First-principles data

compound  symmetry  case  method  calculated band gap Eg [eV]
rhombohedral TlIO3  R3m, no. 160  -  mBJ  3.4
rhombohedral NiZnSn2O6  R3, no. 146  -  LDA  0.3
ErTeF  P4/nmm  -  GGA-PBEsol  0.0
tetragonal Na2CdO2  I4/mmm, no. 139  -  GGA-PBEsol  1.3
rhombohedral RbLi2YCl6  R-3, no. 148  at 6 GPa  revM06  8.5
Sc6Al2NO  Fm-3m  -  r²SCAN  0.0
monoclinic PdSeO4  C2/c, no. 15  +3.6% uniaxial strain along [100], other dimensions held  mTASK  2.0
hexagonal HgInSe  P-6m2, no. 187  -  HSE06  0.7
orthorhombic Ga2AlPAs2  Imm2, no. 44  -  LAK  2.0
rhombohedral Pb3SiGe4  R3m, no. 160  on the lattice of Sn3SiGe4  HSE06  0.0
tetragonal Sc2ZrIn  P4/mmm, no. 123  -2% biaxial strain in the (001) plane  HSE06  0.0
PtNiS4  P2/m  -  OFR2  0.0